Compound  Case  Functional  Remark  Result
bare SrO-terminated tetragonal SrTiO3(001)  etch step PF3(g) → F (on 3 Sr and 1 Ti) + PF2 (on 1 O and 2 Sr), with the surface's Ti-O, Sr-O and Sr-O parted (PF3 breaking its P-F bond), surface unit cell of 1.21 nm²  HSE06-D3(BJ)//r2SCAN+rVV10  not checked against measurements; the path starts from an adduct; the saddle covers only a later part of the step; the saddle may be that of another motion  activation barrier (from the start of the path) 0.04 eV; transition-state energy (relative to the separated reactants) -2.84 eV; overall barrier (largest rise from any state to a later one) 0.04 eV
polar orthorhombic (Pca21) ZrO2 with Sr on 6.25% of the cation sites and compensating vacancies on 3.12% of the O sites  (111) film at -2% biaxial strain, one quasi-random Zr30Sr2O62 cell  LDA  not checked against measurements  lattice constant b 5.026 Å; lattice constant c 5.074 Å
the reaction Ru(C6H6)(chd)* → Ru(cyclo[CCHCHCHCHCH])(chd)* + H* on Ru(10-15) precovered with 5.9 NH per nm²  1.69 nm² cell, chd: 1,3-cyclohexadiene  RPBE//rev-vdW-DF2  the layer rearranges into a higher form than its reference, and a lower one may exist; the search may have missed a lower arrangement of the layer; the reactant is unbound in this method, so this means little  activation barrier from the adsorbed reactant 0.83 eV
hafnon (hafnium silicate)  defect pair of a silicon vacancy defect and phosphorus incorporated on the silicon sublattice, charge 0, spin 1/2, about C1 symmetry, nucleus: O with 1 Si at 1.63 Å and 2 Hf at 2.13 to 2.23 Å, 2.66 Å from the atom with the most spin  r2SCAN on HSE06 geometries  the sign means little, as η is near 1  quadrupole coupling eQVzz/h of ¹⁷O -2.39 MHz
a-InGaZnO (In:Ga:Zn = 3:1:1)  O atom (bonded to 1 In and 3 Zn; 3.74 Å from the defect) at interstitial H (charge -1; as a hydroxyl; nearest metals In at 2.3 Å, Zn at 2.3 Å, Zn at 2.6 Å, In at 2.7 Å and In at 2.8 Å)  r²SCAN  such values missed their lab check; a learned potential made the glass; it may ionize in a larger cell; metals trap two of the electrons, and in HSE06 such forms are almost never as stable as charge +1  quadrupole coupling C_Q of ¹⁷O 1.62 MHz; field-gradient asymmetry η 0.43
wurtzite Al0.75Sc0.25N with Zn on 4.17% of the cation sites and Si on 4.17% of the cation sites  stress-free, one quasi-random Al32Sc12Si2Zn2N48 cell, uniform polarization reversal through the layered hexagonal structure  r²SCAN  the same calculation in r2SCAN+rVV10 missed its lab check; real films switch at far lower fields  intrinsic coercive field from the path's steepest slope (forward) 19.2 MV/cm; intrinsic coercive field from the path's steepest slope (backward) 18.9 MV/cm
reaction Ir(C2H4)2(acac)* → Ir(C2H4)2* + acac* on Ir(111) precovered with 6.2 CH3 per nm²  1.61 nm² cell, acac: acetylacetonate  r2SCAN+rVV10//rev-vdW-DF2  the same calculation in rev-vdW-DF2 missed its lab check on clean surfaces' barriers  activation barrier from the adsorbed reactant 0.89 eV; energy of the transition state relative to the gas-phase reactant 0.03 eV
pristine Au(111)  ordered monolayer of the alcohol C12H26O (R-OH → RO* + ½ H2, R = dodecyl), coverage 5.49 molecules nm⁻², 2 per surface cell  r2SCAN+rVV10 on rev-vdW-DF2 geometries  this kind of calculation missed its lab check; such changes were mostly too negative; without the herringbone reconstruction  change in work function on coating -0.59 eV
one F atom on free-standing graphene with a trivacancy  -  r2SCAN+rVV10  r2SCAN+rVV10 missed the one such barrier measured; only between two bound sites, not for getting free; leaving the opening costs more  barrier to pass through the sheet from where it lands 0.11 eV
amorphous In-Ga-Zn oxide (In:Ga:Zn = 2:1:3)  metal with a share of the trapped electrons at an O vacancy (charge 0)  LAK ΔSCF on r2SCAN geometries  not checked against measurements; a learned potential made the glass; some sites may ionize in a larger cell  core-level Ga 2p binding-energy shift (relative to its element's mean in the defect-free film, mean over 7 sites where that is Ga) -0.65 eV; core-level Ga 2p binding-energy shift (relative to its element's mean in the defect-free film, lowest of 7 sites where that is Ga) -1.42 eV; core-level Ga 2p binding-energy shift (relative to its element's mean in the defect-free film, highest of 7 sites where that is Ga) -0.39 eV; scatter (1σ) of the core-level Ga 2p binding-energy shift (over 7 sites where that is Ga) 0.35 eV
a-InGaZnO (In:Ga:Zn = 3:2:1)  Zn atom (bonded to 4 O; 2.68 Å from the defect) at interstitial H (charge +1; as a hydroxyl; nearest metals Ga at 2.4 Å, Zn at 2.7 Å, In at 2.7 Å, Ga at 2.8 Å and In at 3.2 Å)  LAK on r2SCAN geometries  such values missed their lab check; a learned potential made the glass  quadrupole coupling C_Q of ⁶⁷Zn 22.6 MHz
surface reaction HCOOH_ads → CHOH_ads + O_ads on Mo(110) with 3.6 × 10¹⁴ cm⁻² of preadsorbed PF3  1.12 nm² surface supercell  rev-vdW-DF2  this method missed its lab check on clean surfaces' barriers; any barrier to entering the layer is left out  energy of the transition state relative to the gas-phase reactant -1.47 eV